According to r2SCAN+rVV10, BaSr₄S₅ (Immm) has an electrons per atom (filled shells, Ba 5p) of 6.0, a band centre from the valence band top (filled shells, Ba 5p) of -11.35 eV, an electrons per atom (filled shells, S 3p) of 5.5 and a band centre from the valence band top (filled shells, S 3p) of -1.03 eV.

According to r2SCAN+U, Sr₄NiSb₃O₁₂ (Im3̄m) has an electrons per atom (filled shells, O 2p) of 5.1 and a band centre from the Fermi level (filled shells, O 2p) of -5.44 eV.

At the DFT-r2SCAN level, Ba₃Au₄ (R3̄) shows an electrons per atom (filled shells, Ba 5p) of 6.0, a band centre from the Fermi level (filled shells, Ba 5p) of -14.23 eV, an electrons per atom (filled shells, Au 5d) of 9.8 and a band centre from the Fermi level (filled shells, Au 5d) of -4.55 eV.

At the DFT-r2SCAN level, CaYPd₅As₂ (P4/mmm) shows an electrons per atom (filled shells, As 4p) of 3.6 and a band centre from the Fermi level (filled shells, As 4p) of -4.75 eV.

At the DFT-r2SCAN level, HfTiMoPt (F4̄3m) shows an electrons per atom (filled shells, Hf 5d) of 3.0, a band centre from the Fermi level (filled shells, Hf 5d) of -2.89 eV, an electrons per atom (filled shells, Ti 3d) of 2.7, a band centre from the Fermi level (filled shells, Ti 3d) of -2.13 eV, an electrons per atom (filled shells, Mo 4d) of 5.6 and a band centre from the Fermi level (filled shells, Mo 4d) of -1.80 eV.

According to DFT-r2SCAN, Y₅MgIn₆ (Immm) has an electrons per atom (filled shells, Y 4d) of 2.2, a band centre from the Fermi level (filled shells, Y 4d) of -1.86 eV, an electrons per atom (filled shells, In 5s) of 1.2, a band centre from the Fermi level (filled shells, In 5s) of -5.71 eV, an electrons per atom (filled shells, In 5p) of 2.3 and a band centre from the Fermi level (filled shells, In 5p) of -2.22 eV.

At the DFT-r2SCAN level, Ta₃As (C2/c) shows an electrons per atom (filled shells, Ta 5d) of 4.1, a band centre from the Fermi level (filled shells, Ta 5d) of -2.48 eV, an electrons per atom (filled shells, As 4s) of 1.4, a band centre from the Fermi level (filled shells, As 4s) of -13.10 eV, an electrons per atom (filled shells, As 4p) of 3.6 and a band centre from the Fermi level (filled shells, As 4p) of -5.42 eV.

According to DFT-r2SCAN, Pd₆ZnSb (P4/mmm) has an electrons per atom (filled shells, Pd 4d) of 9.4, a band centre from the Fermi level (filled shells, Pd 4d) of -2.63 eV, an electrons per atom (filled shells, Zn 3d) of 10, a band centre from the Fermi level (filled shells, Zn 3d) of -6.88 eV, an electrons per atom (filled shells, Sb 5s) of 1.6 and a band centre from the Fermi level (filled shells, Sb 5s) of -9.67 eV.

At the DFT-r2SCAN level, K₃Na₂IrO₆ (C2/m) shows an electrons per atom (filled shells, K 3p) of 5.9, a band centre from the Fermi level (filled shells, K 3p) of -13.11 eV, an electrons per atom (filled shells, Ir 5d) of 5.9, a band centre from the Fermi level (filled shells, Ir 5d) of -5.61 eV, an electrons per atom (filled shells, O 2p) of 5.0 and a band centre from the Fermi level (filled shells, O 2p) of -2.39 eV.

According to r2SCAN+U, murdochite-type Mg₆MnO₈ has an electrons per atom (filled shells, Mn 3d) of 4.8, a band centre from the valence band top (filled shells, Mn 3d) of -3.15 eV, an electrons per atom (filled shells, O 2p) of 5.4 and a band centre from the valence band top (filled shells, O 2p) of -1.89 eV.

According to DFT-r2SCAN, Cs2Sr(N3)4 (Cmcm) has an electrons per atom (filled shells, Cs 5p) of 6.0, a band centre from the valence band top (filled shells, Cs 5p) of -7.22 eV, an electrons per atom (filled shells, N 2p) of 3.3 and a band centre from the valence band top (filled shells, N 2p) of -4.11 eV.

At the DFT-r2SCAN level, Sc₄BBi₂ (I4/mmm) shows an electrons per atom (filled shells, Sc 3d) of 1.8, a band centre from the Fermi level (filled shells, Sc 3d) of -2.26 eV, an electrons per atom (filled shells, B 2p) of 2.8, a band centre from the Fermi level (filled shells, B 2p) of -2.19 eV, an electrons per atom (filled shells, Bi 6s) of 1.7 and a band centre from the Fermi level (filled shells, Bi 6s) of -11.62 eV.

At the r2SCAN+rVV10 level, Bi₂InTe₄ (R3̄m) shows an electrons per atom (filled shells, Bi 6s) of 2.0, a band centre from the Fermi level (filled shells, Bi 6s) of -11.24 eV, an electrons per atom (filled shells, Bi 6p) of 2.6, an electrons per atom (filled shells, In 5s) of 1.4, a band centre from the Fermi level (filled shells, In 5s) of -4.80 eV and an electrons per atom (filled shells, In 5p) of 1.6.

At the DFT-r2SCAN level, TaMn₄Ir (F4̄3m) shows an electrons per atom (filled shells, Ta 5d) of 4.1, a band centre from the Fermi level (filled shells, Ta 5d) of -2.56 eV, an electrons per atom (filled shells, Mn 3d) of 5.8, a band centre from the Fermi level (filled shells, Mn 3d) of -2.58 eV, an electrons per atom (filled shells, Ir 5d) of 8.0 and a band centre from the Fermi level (filled shells, Ir 5d) of -3.11 eV.

At the r2SCAN+rVV10 level, SrSbAs (Cm) shows an electrons per atom (filled shells, As 4p) of 3.9 and a band centre from the Fermi level (filled shells, As 4p) of -2.89 eV.

At the DFT-r2SCAN level, SrYAg (I4mm) shows an electrons per atom (filled shells, Y 4d) of 2.2, a band centre from the Fermi level (filled shells, Y 4d) of -1.17 eV, an electrons per atom (filled shells, Ag 4d) of 9.8 and a band centre from the Fermi level (filled shells, Ag 4d) of -5.12 eV.

According to DFT-r2SCAN, Pt₂GaGe (Pmmn) has an electrons per atom (filled shells, Pt 5d) of 8.9, a band centre from the Fermi level (filled shells, Pt 5d) of -4.01 eV, an electrons per atom (filled shells, Ga 4s) of 1.3, a band centre from the Fermi level (filled shells, Ga 4s) of -6.83 eV, an electrons per atom (filled shells, Ga 4p) of 2.0 and a band centre from the Fermi level (filled shells, Ga 4p) of -4.03 eV.

According to r2SCAN+rVV10, C₂₈H₄₆Pb (P1̄) has an electrons per atom (filled shells, H 1s) of 0.7 and a band centre from the valence band top (filled shells, H 1s) of -5.42 eV.

At the r2SCAN+rVV10 level, BaMg₂Se₃ (Immm) shows an electrons per atom (filled shells, Ba 5p) of 6.0, a band centre from the valence band top (filled shells, Ba 5p) of -12.80 eV, an electrons per atom (filled shells, Se 4p) of 5.4 and a band centre from the valence band top (filled shells, Se 4p) of -1.97 eV.

At the r2SCAN+U+rVV10 level, Tl₂Cu₃NpF₁₂ (R3̄m) shows an electrons per atom (filled shells, Tl 6s) of 1.9, a band centre from the valence band top (filled shells, Tl 6s) of -4.35 eV, an electrons per atom (filled shells, Tl 6p) of 0.3, a band centre from the valence band top (filled shells, Tl 6p) of -4.75 eV, an electrons per atom (filled shells, Cu 3d) of 9.1 and a band centre from the valence band top (filled shells, Cu 3d) of -4.28 eV.

At the DFT-r2SCAN level, Pd₄Pt₂Ga (P1) shows an electrons per atom (filled shells, Ga 4p) of 2.0 and a band centre from the Fermi level (filled shells, Ga 4p) of -4.11 eV.

According to r2SCAN+rVV10, ZrPoO (P4/nmm) has an electrons per atom (filled shells, Zr 4d) of 2.1, a band centre from the valence band top (filled shells, Zr 4d) of -4.26 eV, an electrons per atom (filled shells, Po 6p) of 4.4, a band centre from the valence band top (filled shells, Po 6p) of -2.52 eV, an electrons per atom (filled shells, O 2p) of 4.9 and a band centre from the valence band top (filled shells, O 2p) of -6.15 eV.

According to DFT-r2SCAN, Y₂HfPt₉ (P4/mmm) has an electrons per atom (filled shells, Y 4d) of 2.2, a band centre from the Fermi level (filled shells, Y 4d) of -3.37 eV, an electrons per atom (filled shells, Hf 5d) of 2.9, a band centre from the Fermi level (filled shells, Hf 5d) of -3.78 eV, an electrons per atom (filled shells, Pt 5d) of 9.0 and a band centre from the Fermi level (filled shells, Pt 5d) of -3.20 eV.

At the r2SCAN+rVV10 level, C₇H₁₆N₂O₄ (P2₁) shows an electrons per atom (filled shells, N 2p) of 3.7 and a band centre from the valence band top (filled shells, N 2p) of -6.06 eV.

According to DFT-r2SCAN, YPd₃Si (P4mm) has an electrons per atom (filled shells, Y 4d) of 1.8, a band centre from the Fermi level (filled shells, Y 4d) of -2.86 eV, an electrons per atom (filled shells, Pd 4d) of 9.3, a band centre from the Fermi level (filled shells, Pd 4d) of -3.61 eV, an electrons per atom (filled shells, Si 3p) of 2.8 and a band centre from the Fermi level (filled shells, Si 3p) of -3.99 eV.

At the DFT-r2SCAN level, La₂Pd₃PtGa₄ (P4̄m2) shows an electrons per atom (filled shells, La 5d) of 2.0, a band centre from the Fermi level (filled shells, La 5d) of -2.53 eV, an electrons per atom (filled shells, La 4f) of 0.2, a band centre from the Fermi level (filled shells, La 4f) of -1.90 eV, an electrons per atom (filled shells, Pd 4d) of 9.2 and a band centre from the Fermi level (filled shells, Pd 4d) of -3.47 eV.

According to r2SCAN+rVV10, NaScSn₂Cl₈ (P2/m) has an electrons per atom (filled shells, Sc 3d) of 1.5, an electrons per atom (filled shells, Sn 5s) of 1.9, a band centre from the valence band top (filled shells, Sn 5s) of -4.58 eV, an electrons per atom (filled shells, Sn 5p) of 1.3, an electrons per atom (filled shells, Cl 3p) of 5.5 and a band centre from the valence band top (filled shells, Cl 3p) of -2.67 eV.

According to DFT-r2SCAN, Ti₆MnTe₂ (P6̄2m) has an electrons per atom (filled shells, Te 5p) of 4.4 and a band centre from the Fermi level (filled shells, Te 5p) of -5.25 eV.

At the DFT-r2SCAN level, SnTa3(PO4)6 (R3) shows an electrons per atom (filled shells, Sn 5s) of 0.6, a band centre from the valence band top (filled shells, Sn 5s) of -12.80 eV, an electrons per atom (filled shells, Sn 5p) of 0.8, a band centre from the valence band top (filled shells, Sn 5p) of -9.55 eV, an electrons per atom (filled shells, Ta 5d) of 2.2 and a band centre from the valence band top (filled shells, Ta 5d) of -7.76 eV.

According to DFT-r2SCAN, RbAl₂F₇ (P2/m) has an electrons per atom (filled shells, Rb 4p) of 6.0, a band centre from the valence band top (filled shells, Rb 4p) of -6.61 eV, an electrons per atom (filled shells, Al 3p) of 0.5, a band centre from the valence band top (filled shells, Al 3p) of -3.68 eV, an electrons per atom (filled shells, F 2p) of 5.7 and a band centre from the valence band top (filled shells, F 2p) of -2.05 eV.

According to DFT-r2SCAN, La₆YAl (P4/mmm) has an electrons per atom (filled shells, Al 3p) of 2.0 and a band centre from the Fermi level (filled shells, Al 3p) of -1.22 eV.

At the DFT-r2SCAN level, FeNiP (P4/nmm) shows an electrons per atom (filled shells, Fe 3d) of 6.8, a band centre from the Fermi level (filled shells, Fe 3d) of -2.85 eV, an electrons per atom (filled shells, Ni 3d) of 8.9, a band centre from the Fermi level (filled shells, Ni 3d) of -2.70 eV, an electrons per atom (filled shells, P 3p) of 3.9 and a band centre from the Fermi level (filled shells, P 3p) of -5.64 eV.